DFT results

Task: estimate the r2SCAN+rVV10 result for Tl$_{3}$SbTe$_{3}$ in #1.
Answer: heat of formation -0.25 eV atom⁻¹

Q: What does r2SCAN+rVV10 give for K$_{3}$NaV$_{2}$O$_{7}$ (potassium sodium vanadium oxide) in #12?
A: The minimum optical phonon frequency at q = 0 is -64 1/cm and the maximum phonon frequency ω$_{max}$ at Γ (with NAC) is 965 1/cm.